According to r²SCAN, hafnium-site platinum (Pt_Hf) in HZO (space group Pc) (spin-polarized, total moment 0 μB at charge state 0 and 1 μB at charge state -1) (remark: the host also self-traps holes; such barriers missed their lab check, and real ones can be far lower) has a classical barrier to hole trapping by the defect in charge state -1, from configuration-coordinate curves of 0.22 eV and a Marcus barrier for hole capture in charge state -1 of 0.07 eV.

According to HSE, Re on Si's site in β-Si3N4 (space group P63/m) (net spin 0 μB at charge -1 and 1 μB at charge -2, in a metastable form at charge -1) (remark: one charge is never the lowest (negative U); from an extrapolated curve; such barriers missed their lab check, and real ones can be far lower) has a classical barrier to hole trapping by the defect in charge state -2, from configuration-coordinate curves of 1.04 eV.

At the r²SCAN level, interstitial rhodium (Rhᵢ) in wurtzite gallium nitride (spin-polarized, total moment 1 μB at charge state +2 and 2 μB at charge state +1) (remark: such barriers missed their lab check, and real ones can be far lower) shows a classical activation energy for electron capture at charge +2, from the CC diagram of 0.15 eV, an activation barrier for capture of an electron at charge +2, Marcus model of 0.14 eV and a Marcus barrier for hole capture in charge state +1 of 0.02 eV.

According to DD-r²SCAN, oxygen-site arsenic (As_O) in baddeleyite-type hafnium oxide (3-fold Hf-coordinated O site, mean distance 2.08 Å, total magnetic moment 0 μB for q = +5 and 1 μB for q = +4, metastable configuration for q = +4) (remark: it has rearranged away from the named sites; one charge is never the lowest (negative U); the host also self-traps holes; such barriers missed their lab check, and real ones can be far lower) has a classical barrier to hole trapping by the defect in charge state +4, from configuration-coordinate curves of 0.13 eV.

At the HISS level, Cr on Al's site in α-Al2O3 (space group R-3c) (net spin 2 μB at charge +1 and 3 μB at charge 0) (remark: such barriers missed their lab check, and real ones can be far lower) shows a classical barrier to hole trapping by the defect in charge state 0, from configuration-coordinate curves of 0.05 eV and a Marcus barrier for hole capture in charge state 0 of 0.04 eV.

At the DD-r²SCAN level, an indium–oxygen divacancy (V_In–V_O) in IGZO (space group P2/m) (in the cation-ordered cell, at the In site with 6 O nearest neighbours (average bond 2.19 Å) and the O site with 3 In and 1 Zn nearest neighbours (average bond 2.12 Å), spin moment 1 μB for charge +2 and 2 μB for charge +1, with the charge-+2 state metastable) (remark: may be a broken-symmetry spin state; one charge is never the lowest (negative U); from an extrapolated curve; such barriers missed their lab check, and real ones can be far lower) shows a classical barrier to hole trapping by the defect in charge state +1, from configuration-coordinate curves of 0.07 eV and a Marcus barrier for hole capture in charge state +1 of 0.09 eV.

At the HISS level, Co on Si's site in zinc-blende SiGe (space group F-43m) (an ordered alloy, net spin 1 μB at charge 0 and 2 μB at charge -1) (remark: may be a broken-symmetry spin state; the carrier changes its orbital on the way; from an extrapolated curve; such barriers missed their lab check, and real ones can be far lower) shows a classical activation energy for electron capture at charge 0, from the CC diagram of 1.39 eV.

According to r²SCAN, oxygen-site tellurium (Te_O) in beta-gallium oxide (oxygen site having 3 gallium neighbours, mean distance 1.91 Å, excess of spin-up over spin-down worth 0 μB at charge +4 and 1 μB at charge +3) (remark: the same atoms are lower as another defect; a lower electronic state was found; one charge is never the lowest (negative U); one vibration describes it poorly; from an extrapolated curve; such barriers missed their lab check, and real ones can be far lower) has a classical activation energy for electron capture at charge +4, from the CC diagram of 0.02 eV and an activation barrier for capture of an electron at charge +4, Marcus model of 0.02 eV.

According to HISS, S on Si's site in 4H-SiC (space group P63mc) (on the quasi-cubic site of Si, net spin 0 μB at charge +2 and 1 μB at charge +1) (remark: the same atoms are lower as another defect; such barriers missed their lab check, and real ones can be far lower) has a classical barrier to hole trapping by the defect in charge state +1, from configuration-coordinate curves of 0.26 eV.

According to r²SCAN, a hafnium–hydrogen defect pair (Hf_Si–Hᵢ) in α-quartz silica (spin-polarized, total moment 1 μB at charge state 0 and 0 μB at charge state -1, not the lowest-energy structure but a metastable one at charge state -1) (remark: one charge is never the lowest (negative U); one vibration describes it poorly; such barriers missed their lab check, and real ones can be far lower) has a classical activation energy for electron capture at charge 0, from the CC diagram of 0.23 eV, an activation barrier for capture of an electron at charge 0, Marcus model of 0.14 eV, a classical barrier to hole trapping by the defect in charge state -1, from configuration-coordinate curves of 1.06 eV and a Marcus barrier for hole capture in charge state -1 of 0.36 eV.

At the HSE level, a gold–fluorine defect pair (Au_Si–Fᵢ) in diamond cubic silicon (spin-polarized, total moment 0 μB at charge state +2 and 1 μB at charge state +1) (remark: it has rearranged away from the named sites; from an extrapolated curve; such barriers missed their lab check, and real ones can be far lower) shows a classical activation energy for electron capture at charge +2, from the CC diagram of 2.34 eV.

At the HISS level, nitrogen-site silicon (Si_N) in wurtzite aluminum nitride (spin-polarized, total moment 3 μB at charge state +2 and 2 μB at charge state +1) (remark: the spin is unsure; such barriers missed their lab check, and real ones can be far lower) shows a classical barrier to hole trapping by the defect in charge state +1, from configuration-coordinate curves of 0.65 eV and a Marcus barrier for hole capture in charge state +1 of 0.51 eV.